Compound; Symmetry; Case; Functional; Remark; Result
O vacancy with 2 added H atoms near the amorphous ZrO2/amorphous Al2O3 interface; -; 0.1 Å into the a-Al2O3 from interface 1; HISS; "one site in one model; includes a wider rearrangement of the stack; a lower structure may be missing; the passivant doesn't stay bonded at the defect; not checked against measurements"; passivation reaction energy at the midgap Fermi level of amorphous ZrO2, chemical potential set by H2 molecules (negative if exothermic) -1.67 eV
indium zinc oxide (amorphous, 5 In per 1 Zn); -; "In atom (bonded to 6 O; 3.46 Å from the defect) at an O vacancy with one H 2.3 Å away (charge -1; as H on metal; the missing O was bonded to 1 In and 2 Zn; the metals nearest to the vacant site are Zn at 1.5 Å, Zn at 1.6 Å, In at 1.8 Å, In at 3.0 Å and In at 3.7 Å)"; LAK on r2SCAN geometries; "such values missed their lab check, which had only other elements; a learned potential made the glass; it may ionize in a larger cell; metals trap two of the electrons, and in HSE06 such forms are almost never as stable as charge +1"; nuclear quadrupole interaction constant C_Q(¹¹⁵In) -272 MHz
the reaction Rh(acac)3* → Rh(acac)2* + acac* on Rh(100); -; acac: acetylacetonate; RPBE//rev-vdW-DF2; this method puts whole depositions too far uphill; reaction energy with each species adsorbed separately -0.65 eV
monoclinic HfO2; P21/c; In on Hf's site next to Zr on Hf's site, charge 0, spin 1/2, about C1 symmetry, nucleus: O with 3 Hf at 2.09 to 2.15 Å and 1 O at 2.33 Å, 2.33 Å from the atom with the most spin; DFT-HSE06; -; "oxygen-17 hyperfine interaction tensor eigenvalue closest to zero 1.89 MHz; ¹⁷O A-tensor eigenvalue of intermediate magnitude 2.77 MHz; largest-magnitude principal value of the ¹⁷O hyperfine tensor -144 MHz; A_iso^core(¹⁷O) 41.5 MHz"
beta-Ga2O3; C2/m; Ca on Ga's site next to Si on Ga's site, charge 0, on the Ga site with 6 O at 1.94 to 2.07 Å and the Ga site with 4 O at 1.84 to 1.87 Å, atom: Ca with 6 O at 2.20 to 2.30 Å, part of the defect; r2SCAN ΔSCF; such values missed their lab check, which had only other elements; "Ca 2p BE shift referenced to the calcium-on-gallium defect with charge -1 0.57 eV; Ca 2p initial-state CLS vs. Ca_Ga (q = -1) 0.55 eV; final-state relaxation contribution to the Ca 2p BE shift (reference: Ca on the Ga sublattice at charge -1) 0.02 eV"
wurtzite BeO containing 8.33 at.% zinc relative to total cations; -; zero stress, single Be44Zn4O48 SQS, lowest-energy unconstrained switching path found, 48 f.u. reversed; DFT (LDA); not checked against measurements; ferroelectric switching barrier 58.2 meV per formula unit
gas-phase dissociative ionization e⁻ + AuMe3(PMe3) → AuMe2(PMe3)⁺ + CH3 + 2 e⁻; -; -; CCSD(T)//ωB97X-D3(BJ); not checked against measurements; thermodynamic threshold (T = 0 K) 8.32 eV
amorphous In-Ga-Zn oxide (In:Ga:Zn = 1:3:6); -; "Zn atom (bonded to 3 O and 1 H; to 4 O without the defect; 1.69 Å from the defect) at an O vacancy holding one H (charge +1; as H on metal; the missing O was bonded to 1 Ga and 3 Zn; nearest metals Zn at 1.8 Å, Zn at 1.8 Å, Zn at 2.7 Å, Zn at 2.9 Å and Ga at 2.9 Å)"; HSE06 on r2SCAN geometries; "such values missed their lab check; a learned potential made the glass; includes a lasting rearrangement of the glass"; ⁶⁷Zn NQCC (C_Q) -21.5 MHz
Rh(CH2CHCH2)(CO)2* ⟶ Rh(CH2CHCH)(CO)2* + H* on a 7.6 nm⁻² I-precovered, Si-terminated RhSi(011) surface (MnP type, b < a < c); -; surface cell area 1.58 nm²; harmonic transition-state theory on optB88-vdW//rev-vdW-DF2; "the same calculation in rev-vdW-DF2 missed its lab check on clean surfaces' barriers; the layer rearranges into a higher form than its reference, and a lower one may exist; only an estimate, as no saddle converged; may be too fast, as any rise to the separated fragments isn't counted"; log10 of the reactive sticking coefficient at 300 °C, neglecting site blocking by the layer -27.7
AlP (F-43m) with C on 1.56% of the Al sites (3.8×10²⁰ cm⁻³); -; periodic array of neutral dopants, at the undoped r2SCAN lattice, no spin-orbit coupling; DFT-r2SCAN; not checked against measurements; "computed ⟨E⟩ − Ev of the majority-spin impurity band in the bandgap 1.50 eV; computed lowest energy of the dopant-induced majority-spin band in the gap, referenced to the top of the valence band 1.25 eV; computed height of the majority-spin in-gap dopant band top above the VB edge 1.58 eV; electron occupancy of the in-gap impurity band in the majority-spin channel 90 %; C contribution to the majority-spin impurity band in the band gap 23 %; projection of the spin-up (majority) in-gap impurity band onto the atoms adjacent to C 40 %"
MgO; Fm-3m; complex of a N-for-O substitution and a Mg monovacancy (N_O–V_Mg), charge +1, spin 1, about Cs symmetry, nucleus: Mg with 6 O at 2.03 to 2.26 Å, 2.81 Å from the atom with the most spin, mean of 2 alike; r2SCAN on HSE06 geometries; -; "CQ(²⁵Mg) 6.55 MHz; Voronoi spin population of the atom 0.006 electrons"
rs-GaN with 4.17 cation% Sr and 4.17 cation% Hf; -; stress-free, Ga44Sr2Hf2N48 SQS supercell, one configuration; r2SCAN+rVV10; this method missed its lab check; total energy difference with respect to the wurtzite phase 763.0 meV per formula unit
distorted form of the adsorbate-free c-TaN(100) surface; -; "C atom (bonded to 3 H and C; one of 4 alike) of intact adsorbed Si(OEt)4, at a coverage of 0.65/nm²"; RPBE ΔSCF on r2SCAN+rVV10 geometries; "not checked against measurements; the thin slab distorts; the surface is metastable, as it has a lower form; the slab is probably too thin, so it may be 0.4 eV off; the hole is probably overscreened in this small cell"; core-level C 1s binding-energy shift (relative to C bonded to 3 H and C in gaseous Si(OEt)4, after adding the adsorbate-free surface's work function) -1.26 eV
TiN; Fm-3m; freestanding [111]-oriented nanowire, 1.26 nm in diameter,, modeled as a periodic Ti48N48 cell of 96 atoms; DFT-r2SCAN; -; "broken-bond fraction of the ideal bulk-truncated structure (bulk bonds ≤ 2.54 Å) 17 %; proportion of under-coordinated atoms in the unrelaxed, as-cut geometry 44 %"
3C-SiC; -; Mg-for-Si substitution (Mg_Si), 3C polytype, charge 0, spin 1, about C3v symmetry, nucleus: Si with 4 C at 1.84 to 1.89 Å, 1.84 Å from the atom with the most spin, mean of 3 alike; DFT-HSE06; -; "Voronoi spin population of the atom -0.002 electrons; site-projected net spin of s character (PAW sphere) -0.003 electrons; local p-channel spin population (PAW-sphere projection) -0.006 electrons; integrated d spin density inside the atomic PAW sphere 0.006 electrons"
the reaction CH3NC(CH3)NCH2* → CH3CNCH3* + CH2N* on Al-terminated Ni2Al3(10-11); -; -; rev-vdW-DF2; not checked against measurements; reaction energy with each species adsorbed separately -0.29 eV